Simulation summary

Within r2SCAN with half a core hole, an O atom (neighbours Zn at 2.02 Å (which has 4 O), In at 2.05 Å (5 O), In at 2.25 Å (5 O), In at 2.34 Å (6 O)) in InGaZnO4 (amorphous) (defect-free quenched configuration #5, spectral broadening 1 eV, measured ZnO peak used as the energy calibration standard) (remark: such values missed their lab check; a learned potential made the glass) is found to have an onset of the O K-edge absorption (where the cross-section reaches 0.25 Mb) of 531.59 eV, a centroid of the O K-edge absorption (over 528 to 548 eV) of 538.31 eV, a peak energy of the O K-edge absorption (1st of 3 peaks) of 533.3 eV, a peak energy of the O K-edge absorption (2nd of 3 peaks) of 536.9 eV and a peak energy of the O K-edge absorption (3rd of 3 peaks) of 542.4 eV.
An O atom (neighbours Ga at 1.82 Å (which has 4 O), Ga at 1.88 Å (5 O), Ga at 1.97 Å (6 O)) in Ga2O3 (amorphous) (defect-free quenched configuration #2, spectral broadening 1 eV, measured ZnO peak used as the energy calibration standard) was studied in r2SCAN with a full core hole (remark: such values missed their lab check; a learned potential made the glass), where its onset of the O K-edge absorption (where the cross-section reaches 0.25 Mb) equals 532.80 eV, its centroid of the O K-edge absorption (over 528 to 548 eV) equals 538.83 eV, its peak energy of the O K-edge absorption (1st of 2 peaks) equals 534.8 eV and its peak energy of the O K-edge absorption (2nd of 2 peaks) equals 539.1 eV.
An O atom (of a hydroxyl; neighbours Ga at 1.89 Å (which has 4 O), Zn at 2.06 Å (4 O); H at 0.965 Å; 0.97 Å from the defect) at interstitial H (charge +1; as a hydroxyl; nearest metals Ga at 2.4 Å, Zn at 2.6 Å, Zn at 2.7 Å, Zn at 2.8 Å and Ga at 3.2 Å) in amorphous In-Ga-Zn-O (In:Ga:Zn = 1:3:6) (1 eV smearing, energy calibration from the experimental ZnO peak position) was studied in r2SCAN with a full core hole (remark: such values missed their lab check; a learned potential made the glass), where its onset of the O K-edge absorption (where the cross-section reaches 0.25 Mb) equals 533.11 eV, its centroid of the O K-edge absorption (over 528 to 548 eV) equals 539.36 eV, its peak energy of the O K-edge absorption (1st of 4 peaks) equals 535.3 eV, its peak energy of the O K-edge absorption (2nd of 4 peaks) equals 538.3 eV, its peak energy of the O K-edge absorption (3rd of 4 peaks) equals 542.1 eV and its peak energy of the O K-edge absorption (4th of 4 peaks) equals 546.2 eV.
An O atom (neighbours In at 2.05 Å (which has 5 O), In at 2.11 Å (5 O), In at 2.14 Å (4 O); 3.02 Å from the defect) at an O vacancy (charge 0; the missing O was bonded to 1 In and 2 Ga; nearest metals In at 1.6 Å, Ga at 1.7 Å, Ga at 2.9 Å, In at 3.1 Å and Zn at 3.4 Å) in amorphous In-Ga-Zn-O (In:Ga:Zn = 1:2:1) (1 eV smearing, energy calibration from the experimental ZnO peak position) was studied in LAK with a full core hole on r2SCAN geometries (remark: such values missed their lab check; a learned potential made the glass; includes a lasting rearrangement of the glass), where its onset of the O K-edge absorption (where the cross-section reaches 0.25 Mb) equals 530.85 eV, its centroid of the O K-edge absorption (over 528 to 548 eV) equals 538.44 eV, its peak energy of the O K-edge absorption (1st of 4 peaks) equals 532.0 eV, its peak energy of the O K-edge absorption (2nd of 4 peaks) equals 534.0 eV, its peak energy of the O K-edge absorption (3rd of 4 peaks) equals 538.1 eV and its peak energy of the O K-edge absorption (4th of 4 peaks) equals 539.8 eV.
Within LAK with a full core hole on r2SCAN geometries, an O atom (neighbours Zn at 1.96 Å (which has 5 O), Zn at 2.05 Å (4 O), In at 2.16 Å (6 O), In at 2.24 Å (5 O)) in amorphous In-Ga-Zn oxide (In:Ga:Zn = 5:1:6) (defect-free, quenched sample 1, 1 eV broadening, energy scale calibrated to ZnO's measured peak) (remark: such values missed their lab check; a learned potential made the glass) is found to have an onset of the O K-edge absorption (where the cross-section reaches 0.25 Mb) of 531.40 eV, a centroid of the O K-edge absorption (over 528 to 548 eV) of 538.51 eV, a peak energy of the O K-edge absorption (1st of 3 peaks) of 534.0 eV, a peak energy of the O K-edge absorption (2nd of 3 peaks) of 538.4 eV and a peak energy of the O K-edge absorption (3rd of 3 peaks) of 545.9 eV.
The mean spectrum of 8 random O atoms in amorphous InGaO_x (In/Ga = 1/1) (defect-free quenched configuration #4, spectral broadening 1 eV, measured ZnO peak used as the energy calibration standard) was studied in LAK with a full core hole on r2SCAN geometries (remark: such values missed their lab check; a learned potential made the glass), where its onset of the O K-edge absorption (where the cross-section reaches 0.25 Mb) equals 531.95 eV, its centroid of the O K-edge absorption (over 528 to 548 eV) equals 538.48 eV, its peak energy of the O K-edge absorption (1st of 2 peaks) equals 533.9 eV and its peak energy of the O K-edge absorption (2nd of 2 peaks) equals 537.7 eV.
An O atom (neighbours Zn at 1.94 Å (which has 4 O), Zn at 1.94 Å (4 O), Zn at 2.00 Å (4 O), In at 2.25 Å (5 O)) in amorphous In-Ga-Zn-O (In:Ga:Zn = 1:1:2) (defect-free quenched configuration #1, spectral broadening 1 eV, measured ZnO peak used as the energy calibration standard) was studied in r2SCAN with a full core hole (remark: such values missed their lab check; a learned potential made the glass), where its onset of the O K-edge absorption (where the cross-section reaches 0.25 Mb) equals 531.91 eV, its centroid of the O K-edge absorption (over 528 to 548 eV) equals 538.77 eV, its peak energy of the O K-edge absorption (1st of 3 peaks) equals 534.2 eV, its peak energy of the O K-edge absorption (2nd of 3 peaks) equals 538.4 eV and its peak energy of the O K-edge absorption (3rd of 3 peaks) equals 544.6 eV.
An O atom (neighbours In at 2.11 Å (which has 5 O), In at 2.11 Å (5 O), In at 2.15 Å (5 O), In at 2.30 Å (5 O)) in In2O3 (amorphous) (defect-free quenched configuration #3, spectral broadening 1 eV, measured ZnO peak used as the energy calibration standard) was studied in LAK with a full core hole on r2SCAN geometries (remark: such values missed their lab check; a learned potential made the glass), where its onset of the O K-edge absorption (where the cross-section reaches 0.25 Mb) equals 531.91 eV, its centroid of the O K-edge absorption (over 528 to 548 eV) equals 538.43 eV, its peak energy of the O K-edge absorption (1st of 3 peaks) equals 533.5 eV, its peak energy of the O K-edge absorption (2nd of 3 peaks) equals 539.4 eV and its peak energy of the O K-edge absorption (3rd of 3 peaks) equals 544.4 eV.
Within LAK with a full core hole on r2SCAN geometries, an O atom (neighbours Zn at 1.95 Å (which has 5 O), In at 2.04 Å (5 O), In at 2.12 Å (6 O); 2.78 Å from the defect) at an O vacancy (charge 0; the missing O was bonded to 4 In; nearest metals In at 2.2 Å, In at 2.2 Å, In at 2.4 Å, In at 2.4 Å and In at 3.1 Å) in amorphous In-Ga-Zn-O (In:Ga:Zn = 4:2:3) (1 eV smearing, energy calibration from the experimental ZnO peak position) (remark: such values missed their lab check; a learned potential made the glass) is found to have an onset of the O K-edge absorption (where the cross-section reaches 0.25 Mb) of 530.77 eV, a centroid of the O K-edge absorption (over 528 to 548 eV) of 538.47 eV, a peak energy of the O K-edge absorption (1st of 4 peaks) of 533.4 eV, a peak energy of the O K-edge absorption (2nd of 4 peaks) of 536.0 eV, a peak energy of the O K-edge absorption (3rd of 4 peaks) of 539.0 eV and a peak energy of the O K-edge absorption (4th of 4 peaks) of 543.3 eV.
An O atom (neighbours Zn at 1.98 Å (which has 4 O), In at 2.05 Å (5 O), In at 2.16 Å (6 O)) in amorphous InZnO_x (In/Zn = 1/1) (defect-free quenched configuration #2, spectral broadening 1 eV, measured ZnO peak used as the energy calibration standard) was studied in r2SCAN with a full core hole (remark: such values missed their lab check; a learned potential made the glass), where its onset of the O K-edge absorption (where the cross-section reaches 0.25 Mb) equals 531.27 eV, its centroid of the O K-edge absorption (over 528 to 548 eV) equals 537.99 eV, its peak energy of the O K-edge absorption (1st of 3 peaks) equals 533.8 eV, its peak energy of the O K-edge absorption (2nd of 3 peaks) equals 536.6 eV and its peak energy of the O K-edge absorption (3rd of 3 peaks) equals 547.1 eV.
An O atom (neighbours Zn at 1.95 Å (which has 4 O), Zn at 2.00 Å (4 O), Zn at 2.03 Å (4 O), Zn at 2.10 Å (4 O)) in amorphous InZnO_x (In/Zn = 1/3) (defect-free quenched configuration #4, spectral broadening 1 eV, measured ZnO peak used as the energy calibration standard) was studied in r2SCAN with a full core hole (remark: such values missed their lab check; a learned potential made the glass), where its onset of the O K-edge absorption (where the cross-section reaches 0.25 Mb) equals 531.95 eV, its centroid of the O K-edge absorption (over 528 to 548 eV) equals 538.39 eV, its peak energy of the O K-edge absorption (1st of 2 peaks) equals 534.2 eV and its peak energy of the O K-edge absorption (2nd of 2 peaks) equals 538.3 eV.
Within r2SCAN with half a core hole, an O atom (neighbours Zn at 1.96 Å (which has 4 O), In at 2.10 Å (6 O), In at 2.12 Å (5 O), In at 2.30 Å (6 O)) in amorphous In-Ga-Zn-O (In:Ga:Zn = 2:1:1) (defect-free quenched configuration #4, spectral broadening 1 eV, measured ZnO peak used as the energy calibration standard) (remark: such values missed their lab check; a learned potential made the glass) is found to have an onset of the O K-edge absorption (where the cross-section reaches 0.25 Mb) of 531.71 eV, a centroid of the O K-edge absorption (over 528 to 548 eV) of 538.81 eV, a peak energy of the O K-edge absorption (1st of 4 peaks) of 533.4 eV, a peak energy of the O K-edge absorption (2nd of 4 peaks) of 537.5 eV, a peak energy of the O K-edge absorption (3rd of 4 peaks) of 539.4 eV and a peak energy of the O K-edge absorption (4th of 4 peaks) of 547.2 eV.
An O atom (neighbours Zn at 1.96 Å (which has 4 O), Zn at 2.09 Å (5 O), In at 2.16 Å (6 O), In at 2.18 Å (6 O)) in amorphous In-Ga-Zn-O (In:Ga:Zn = 5:1:3) (defect-free quenched configuration #1, spectral broadening 1 eV, measured ZnO peak used as the energy calibration standard) was studied in LAK with a full core hole on r2SCAN geometries (remark: such values missed their lab check; a learned potential made the glass), where its onset of the O K-edge absorption (where the cross-section reaches 0.25 Mb) equals 531.93 eV, its centroid of the O K-edge absorption (over 528 to 548 eV) equals 538.26 eV, its peak energy of the O K-edge absorption (1st of 2 peaks) equals 533.7 eV and its peak energy of the O K-edge absorption (2nd of 2 peaks) equals 538.3 eV.
Within LAK with a full core hole on r2SCAN geometries, an O atom (neighbours Zn at 2.01 Å (which has 4 O), In at 2.14 Å (5 O), In at 2.21 Å (6 O), In at 2.23 Å (5 O)) in amorphous In-Ga-Zn-O (In:Ga:Zn = 3:1:2) (defect-free quenched configuration #4, spectral broadening 1 eV, measured ZnO peak used as the energy calibration standard) (remark: such values missed their lab check; a learned potential made the glass) is found to have an onset of the O K-edge absorption (where the cross-section reaches 0.25 Mb) of 531.35 eV, a centroid of the O K-edge absorption (over 528 to 548 eV) of 538.14 eV, a peak energy of the O K-edge absorption (1st of 3 peaks) of 532.6 eV, a peak energy of the O K-edge absorption (2nd of 3 peaks) of 536.3 eV and a peak energy of the O K-edge absorption (3rd of 3 peaks) of 540.1 eV.
Within LAK with a full core hole on r2SCAN geometries, an O atom (neighbours Zn at 1.90 Å (which has 3 O), Ga at 1.93 Å (5 O), In at 2.16 Å (4 O); 2.15 Å from the defect) at an O vacancy (charge +2; the missing O was bonded to 1 In and 3 Zn; nearest metals In at 1.6 Å, Zn at 2.5 Å, Zn at 2.5 Å, Zn at 2.7 Å and Ga at 3.0 Å) in amorphous In-Ga-Zn-O (In:Ga:Zn = 1:1:4) (1 eV smearing, energy calibration from the experimental ZnO peak position) (remark: such values missed their lab check; a learned potential made the glass) is found to have an onset of the O K-edge absorption (where the cross-section reaches 0.25 Mb) of 531.26 eV, a centroid of the O K-edge absorption (over 528 to 548 eV) of 538.51 eV, a peak energy of the O K-edge absorption (1st of 5 peaks) of 532.6 eV, a peak energy of the O K-edge absorption (2nd of 5 peaks) of 536.2 eV, a peak energy of the O K-edge absorption (3rd of 5 peaks) of 538.3 eV and a peak energy of the O K-edge absorption (4th of 5 peaks) of 541.4 eV.
Within LAK with a full core hole on r2SCAN geometries, an O atom (neighbours Ga at 1.90 Å (which has 6 O), Zn at 1.96 Å (5 O), In at 2.02 Å (5 O); 3.18 Å from the defect) at an O vacancy (charge +2; the missing O was bonded to 3 In and 1 Zn; nearest metals In at 2.4 Å, In at 2.6 Å, Zn at 2.6 Å, In at 2.7 Å and In at 3.3 Å) in amorphous In-Ga-Zn-O (In:Ga:Zn = 4:1:1) (1 eV smearing, energy calibration from the experimental ZnO peak position) (remark: such values missed their lab check; a learned potential made the glass) is found to have an onset of the O K-edge absorption (where the cross-section reaches 0.25 Mb) of 531.02 eV, a centroid of the O K-edge absorption (over 528 to 548 eV) of 538.89 eV, a peak energy of the O K-edge absorption (1st of 4 peaks) of 534.6 eV, a peak energy of the O K-edge absorption (2nd of 4 peaks) of 537.3 eV, a peak energy of the O K-edge absorption (3rd of 4 peaks) of 539.1 eV and a peak energy of the O K-edge absorption (4th of 4 peaks) of 541.0 eV.
The mean spectrum of 8 random O atoms in amorphous In-Ga-Zn-O (In:Ga:Zn = 10:1:1) (defect-free quenched configuration #1, spectral broadening 1 eV, measured ZnO peak used as the energy calibration standard) was studied in LAK with a full core hole on r2SCAN geometries (remark: such values missed their lab check; a learned potential made the glass), where its onset of the O K-edge absorption (where the cross-section reaches 0.25 Mb) equals 531.41 eV, its centroid of the O K-edge absorption (over 528 to 548 eV) equals 538.26 eV, its peak energy of the O K-edge absorption (1st of 2 peaks) equals 533.3 eV and its peak energy of the O K-edge absorption (2nd of 2 peaks) equals 538.2 eV.
Within r2SCAN with half a core hole, an O atom (neighbours Ga at 1.85 Å (which has 4 O), In at 2.09 Å (6 O), In at 2.10 Å (6 O)) in amorphous In-Ga-Zn-O (In:Ga:Zn = 3:1:1) (defect-free quenched configuration #1, spectral broadening 1 eV, measured ZnO peak used as the energy calibration standard) (remark: such values missed their lab check; a learned potential made the glass) is found to have an onset of the O K-edge absorption (where the cross-section reaches 0.25 Mb) of 531.86 eV, a centroid of the O K-edge absorption (over 528 to 548 eV) of 538.88 eV, a peak energy of the O K-edge absorption (1st of 2 peaks) of 534.4 eV and a peak energy of the O K-edge absorption (2nd of 2 peaks) of 539.3 eV.